trigonal LaAu2AgGa2 [P-3m1, #164]; r2SCAN meta-GGA; formation enthalpy -0.6 eV per atom
Hf6P3Se4S2 [C2/m]; BEEF-vdW; formation enthalpy -1.4 eV per atom
trigonal SnPbC2 [P3m1, #156]; r2SCAN meta-GGA (remark: doubtful: it includes the strain energy of another functional's geometry); formation enthalpy 1.1 eV per atom
trigonal YLuAl2O6 [P-3m1, #164]; DFT-LDA (remark: doubtful: it includes the strain energy of another functional's geometry); formation enthalpy -3.7 eV per atom
Pb4N2HCl [R-3m]; r2SCAN meta-GGA; formation enthalpy 0.2 eV per atom
La3Au3Sb4 [I-43d]; r2SCAN meta-GGA; formation enthalpy -1.1 eV per atom
triclinic HgGe2O5 [P-1, #2]; r2SCAN meta-GGA; formation enthalpy -1.5 eV per atom
tetragonal Y2P [P4/nmm, #129]; DFT (PBEsol); formation enthalpy -1.0 eV per atom
ZnTiO3 [R-3]; N12 (remark: doubtful: it includes the strain energy of another functional's geometry); formation enthalpy -2.3 eV per atom
trigonal Rb3BiAs6Se12 [P-3, #147]; HSE06 hybrid DFT; formation enthalpy -0.5 eV per atom
tetragonal ordered Ba0.5Ca0.5O [P4/mmm, #123]; r²SCAN+rVV10; formation enthalpy -2.8 eV per atom
CrFe5Al2 [I4/mmm]; rVV10 (remark: doubtful: it includes the strain energy of another functional's geometry); formation enthalpy -0.2 eV per atom
hexagonal WReS4 [P-6m2, #187]; PET-OMAD-S (machine-learned potential) (remark: doubtful: it includes the strain energy of another functional's geometry); formation enthalpy -0.6 eV per atom
cubic AgTlGeF6 [F-43m, #216]; PET-MAD-S 1.6 (machine-learned potential); formation enthalpy -2.3 eV per atom
tetragonal Ge2Si [I4/mmm, #139], relaxed from I4/mmm; r²SCAN-L; formation enthalpy 0.6 eV per atom
AgGa2PSe2 [I-4m2]; DFT-LDA; formation enthalpy -0.4 eV per atom
tetragonal MnRu4Sn3 [I4/mmm, #139]; MACE-MPA-0 (machine-learned potential); formation enthalpy -0.1 eV per atom
monoclinic ordered AsSbSe1.5Te1.5 [Pm, #6]; DFT (PBEsol); formation enthalpy 0.0 eV per atom
TiB12 [Fm-3m]; HSE06 hybrid DFT (remark: doubtful: it includes the strain energy of another functional's geometry); formation enthalpy -0.1 eV per atom
rhombohedral Ba3ErVS6 [R-3c, #167]; DFT (PBE); formation enthalpy -2.1 eV per atom
hexagonal LaZnSi [P-6m2, #187]; SCAN+rVV10; formation enthalpy -0.7 eV per atom
tetragonal Pd5AuP [P4/mmm, #123]; MS-PBEl; formation enthalpy -0.3 eV per atom
tetragonal Sc2TiPd [P4/mmm, #123]; DFT (PBEsol); formation enthalpy -0.4 eV per atom
LiSmPd2P2 [P-3m1]; PET-OMat-S (machine-learned potential); formation enthalpy -1.0 eV per atom
monoclinic Ta2Nb4As3N3 [Cm, #8]; DFT (PBEsol); formation enthalpy -0.7 eV per atom
tetragonal BaZnBiSb [I4/mmm, #139]; r2SCAN meta-GGA; formation enthalpy -0.7 eV per atom
tetragonal CaTiIrAl [P4/nmm, #129]; PET-OMat-S (machine-learned potential); formation enthalpy -0.3 eV per atom
cubic Ni2AuSn [F-43m, #216]; MACE-MPA-0 (machine-learned potential); formation enthalpy 0.0 eV per atom
rhombohedral ordered In0.8Ga0.2As0.8P0.2 [R3m, #160]; r2SCAN meta-GGA; formation enthalpy -0.4 eV per atom
trigonal InPbGaF6 [P312, #149]; SCAN (remark: doubtful: it includes the strain energy of another functional's geometry); formation enthalpy -2.4 eV per atom
NiAs-type ZrTe; DFT (PBEsol); formation enthalpy -0.9 eV per atom
tetragonal Mg5Pd4Co [P4/mmm, #123]; MACE-MPA-0 (machine-learned potential); formation enthalpy -0.5 eV per atom